Simulation summary

a mean-field microkinetic model on rev-vdW-DF2 (worse than guessing on published processes) gives thermal ALD of TiN on N/Ti-terminated TiN(100) using TiBr4, NH3 and H2 in sequence (doses: 10 Pa for 2 s then 100 Pa for 10 s then 100 Pa for 10 s, with 5 s purges) (remark: this model missed its lab check; the model lacks some of a nitride's states, so a lack of growth may be false; whether it grows is reversed if a metal atom can join or leave the film with one halogen; no growth of TiN; that may be false, as this functional puts deposition too far uphill) a net N deposition per ALD cycle at 100 °C of 0.00 atoms/nm², a net Ti deposition per ALD cycle at 100 °C of 0.00 atoms/nm², a net N deposition per ALD cycle at 200 °C of 0.00 atoms/nm², a net Ti deposition per ALD cycle at 200 °C of 0.00 atoms/nm², a net N deposition per ALD cycle at 300 °C of 0.00 atoms/nm² and a net Ti deposition per ALD cycle at 300 °C of 0.00 atoms/nm².